Y3Sc3P2As3Sb (#8) by WC (remark: doubtful: it includes the strain energy of another functional's geometry) → alloy formation enthalpy from the C2/m parent compounds Sc6P2As3Sb and Y6P2As3Sb 24.67 meV per atom
ScIn2N3 (#71), neutral vacant scandium site, 30-atom host supercell, chemical potentials taken from the elemental phases by HSE06 (remark: doubtful: it includes the strain energy of another functional's geometry) → E_f 10.3 eV
SrIr2SnSb(100) slab (#129), 4.4 Å thick by PBEsol → specific surface energy 0.9 J m-2
In4GaTe3Se2(010) slab (#160), 8.4 Å thick by LDA → E_vac − EF 4.7 eV
Cd2Zn3Te5 (Cm), Ga substituting for Cd (site 2 of 2), 1 in 6 by r2SCAN+D3(BJ) → net spin magnetisation per cell 0.926 μ_B, largest atomic spin magnetic moment 0.221 μ_B
Ba2Mg4GaSn3 (#115), neutral barium self-interstitial, 30-atom supercell by LDA → DOS within ~0.4 eV of EF 0.262 states/eV per atom
TiZn6 (R-3m), (0001) surface, 20.7 Å film by BEEF-vdW (remark: doubtful: it includes the strain energy of another functional's geometry) → specific surface energy 1.1 J m-2
Sc3Pd12Sn (#123), neutral vacant palladium site (site 4 of 5), 32-atom supercell by r2SCAN → DOS within ~0.4 eV of EF 0.503 states/eV per atom